{"compound": "α-quartz SiO2(10-10) covered with vicinal silanols at a density of 7.6 nm⁻²", "system": "band of the Si-O stretch of O bonded to Hf and Si (mixed with the bend of OH bonded to Hf and Si; one mode per cell) at the reacting site after the step O-H* + HfCl4 → O-HfCl3* + HCl, 1.3 nm² cell", "method": "r2SCAN+rVV10", "remark": "the product may have lower forms", "average length of the stretching bonds [Å]": 1.599, "longitudinal Cartesian force constant between the bonded atoms [eV/Å²]": 26.6, "fraction of the band's vibrational character from the assigned motion [%]": 36}